DFT results

At the ωB97M-V//r²SCAN+rVV10 level, SiH2Cl2 on amorphous Si2N2O with NH2, OH and NH surface densities of 1.7, 3.4 and 3.4 nm⁻² (coverage 0.85 per nm², intact) (remark: not checked against measurements; one small patch, and a learned potential made the glass; the surface is metastable, as it has a lower form) shows an E_slab+ads − E_slab − E_ads,free of -0.56 eV.
According to rev-vdW-DF2, AlF3 on Ru(0001) (remark: this method missed its lab check) has a chemisorption or physisorption energy (negative if bound) of -1.55 eV and an E_f [reference phases: Al(s), HF(g), H2(g)] of -5.27 eV.
At the rev-vdW-DF2 level, GeH4 on TiN(111) with the next N layer replaced by a full layer of O (coverage 1.08 per nm², intact) (remark: not checked against measurements; an idealized termination) shows an E_slab+ads − E_slab − E_ads,free of -0.19 eV.
According to r²SCAN+rVV10//rev-vdW-DF2, Rh(acac)3 on the O-covered Rh(111) surface (O coverage 5.1 nm⁻²) (1.57 nm² cell, acac: acetylacetonate) (remark: the same calculation in rev-vdW-DF2 missed its lab check on clean surfaces; the slab's lower magnetic state isn't used) has a chemisorption or physisorption energy (negative if bound) of -2.57 eV and a change in E_ads with respect to the pristine surface (positive = less strongly bound) of 0.70 eV.
According to ωB97M-V//r²SCAN+rVV10, O2 adsorbed on a bare anatase TiO2(101) slab (coverage 0.86 per nm², intact) (remark: not checked against measurements) has an E_slab+ads − E_slab − E_ads,free of -0.22 eV.
At the r²SCAN+rVV10 level, adsorbed HI on amorphous SiO2 at an OH coverage of 4.1 groups per nm² (coverage 0.69 per nm², intact) (remark: this method missed its lab check; one small patch, and a learned potential made the glass; the surface is metastable, as it has a lower form) shows an E_slab+ads − E_slab − E_ads,free of -0.43 eV.
According to r²SCAN+rVV10, ZrCl4 on hydroxylated wurtzite-phase ZnO(0001) carrying 5.6 μ-OH groups per nm² (coverage 0.92 per nm², intact) (remark: not checked against measurements; the slab has an unscreened polarization field; a bond of the surface opens) has an E_slab+ads − E_slab − E_ads,free of -3.92 eV.
At the rev-vdW-DF2//r²SCAN+rVV10 level, trimethylindium (TMI) on pristine In0.5Ga0.5As(110) (coverage 0.69 per nm², intact) (remark: the same calculation in r2SCAN+rVV10 missed its lab check; partly dissociated, with a bond stretched by over 18%; the alloy is an ordered stand-in) shows an E_slab+ads − E_slab − E_ads,free of -1.20 eV.
At the RPBE-D3//r²SCAN+rVV10 level, GaMe3 adsorbed on Si(100)-(2×1), with one H on each dimer atom (coverage 0.85 per nm², intact) (remark: not checked against measurements; at best metastable, as a reacted form is lower in r2SCAN+rVV10) shows an E_slab+ads − E_slab − E_ads,free of -0.39 eV.
According to rev-vdW-DF2, SiHMe3 adsorbed on Mo(110), with half a layer of O in threefold hollows (2×1) (coverage 0.89 per nm², intact) (remark: not checked against measurements; at best metastable, as a reacted form is lower in r2SCAN+rVV10) has an E_slab+ads − E_slab − E_ads,free of -0.84 eV.
At the rev-vdW-DF2//r²SCAN+rVV10 level, MeNH2 adsorbed on bare α-Al2O3(0001) (coverage 0.73 per nm², intact) shows an E_slab+ads − E_slab − E_ads,free of -1.89 eV.
According to RPBE//rev-vdW-DF2, adsorbed CH2CCHCCH on Ni/Si-terminated NiSi(111) (remark: the same calculation in rev-vdW-DF2 missed its lab check) has a chemisorption or physisorption energy (negative if bound) of -3.11 eV and an E_form using CH4 gas and H2 gas as references of 6.54 eV.
At the RPBE-D3//r²SCAN+rVV10 level, SiH3(NMe2) adsorbed on hydroxylated monoclinic HfO2(001), with 7.6 bridging OH per nm² (coverage 0.95 per nm², intact) (remark: not checked against measurements; partly dissociated, with a bond stretched by over 18%) shows an E_slab+ads − E_slab − E_ads,free of -0.55 eV.
According to r²SCAN+rVV10//rev-vdW-DF2, Al(C2H5)Cl2 adsorbed on Al/Ni-terminated NiAl(110) (remark: the same calculation in rev-vdW-DF2 missed its lab check) has a chemisorption or physisorption energy (negative if bound) of -1.78 eV and a ΔE_form (ref. Al(s), CH4(g), HCl(g), H2(g)) of -2.45 eV.
According to RPBE-D3//r²SCAN+rVV10, Hf(OEt)4 adsorbed on Si0.5Ge0.5(100)-(2×1), with one H on each dimer atom (coverage 0.41 per nm², intact) (remark: not checked against measurements; one random arrangement of the alloy; counts from the monomer, though the vapour can be largely dimers; at best metastable, as a reacted form is lower in r2SCAN+rVV10) has an E_slab+ads − E_slab − E_ads,free of -0.67 eV.
At the rev-vdW-DF2 level, AsH3 on the (0001) surface of θ-TaN with a full NH layer in the positions of the next N (coverage 1.12 per nm², intact) (remark: not checked against measurements; an idealized termination) shows an E_slab+ads − E_slab − E_ads,free of -0.21 eV.